ScVPSb [No. 186] (applied [0001]–[112̄0] shear of +1.12%) was studied in revPBE, where its calculated band gap equals 0.00 eV.

rocksalt sodium fluoride ((111) plane strained biaxially by +2%, remaining dimensions unchanged) was studied in PBE, where its calculated band gap equals 5.85 eV. When unstrained NaF (Fm-3m) is measured, the band gap is 11.0 eV.

Within HSE06@PBE, ZnPtF₆ [No. 148] (under uniaxial strain of +0.5% in the [112̄0] direction) is found to have a calculated band gap of 4.33 eV.

HfGe₂SiO₈ [No. 47] (under uniaxial strain of +1.5% in the [001] direction) was studied in HSE06@PBE, where its calculated band gap equals 3.44 eV.

Within LDA, ordered Hf₀.₅Ti₀.₅Si [No. 11] (under uniaxial strain of +2% in the [010] direction) is found to have a calculated band gap of 0.00 eV.

LuAgV4O12 [P-1] (-0.5% biaxial strain in the (001) plane) was studied in r2SCAN+D3(BJ), where its calculated band gap equals 1.54 eV.

Pb₂CuHgO₄ [No. 123] was studied in WC, where its calculated band gap equals 0.00 eV.

ordered Ga₀.₅Al₀.₅As [No. 115] (constrained to the GaAlP₂ lattice) was studied in HSE03, where its calculated band gap equals 1.66 eV.

Al₂NP [No. 160] (uniaxial strain ∥ [11̄00]: +1.6%, transverse dimensions constant) was studied in HSE06, where its calculated band gap equals 0.24 eV.

HfZrO4 [I41/a] (+4.5% biaxial strain in the (001) plane) was studied in HSE06@PBE, where its calculated band gap equals 5.39 eV.

ordered Sc₀.₂₅In₀.₅Ga₀.₂₅N [No. 156] was studied in PBEsol0, where its calculated band gap equals 2.20 eV.

LaY₅O₉ [No. 8] ((001) plane strained biaxially by +1.6%, remaining dimensions unchanged) was studied in HSE06@PBE, where its calculated band gap equals 5.63 eV.

RuCo2Si6 [P-3m1] was studied in optB88-vdW, where its calculated band gap equals 0.00 eV.

TaCu [Pm-3m] was studied in LDA, where its calculated band gap equals 0.00 eV.

Within PBEsol, K₂AgCoF₆ [No. 225] (+0.5% (001) biaxial strain) is found to have a calculated band gap of 0.00 eV.

WNi [No. 123] was studied in PBEsol, where its calculated band gap equals 0.00 eV.